First-principles data

- La3InSn3 (C2/m), (100) surface, 11.4 Å film: PET-OMat-S (machine-learned potential) surface energy 0.6 J/m2
- Au3AgLa6 (Amm2): r²SCAN volume 29 Å³/atom
- Zr3Hf2Se7Te3 (P1), Sb_{Se} defect (site 4 of 7), on 1 of 14 sublattice sites: r²SCAN density of states within about 0.4 eV of the Fermi level 0.197 states/eV per atom
- Ni2AuIn (I-4m2): GGA-PBEsol (remark: without LO-TO splitting) highest zone-center phonon 207 cm-1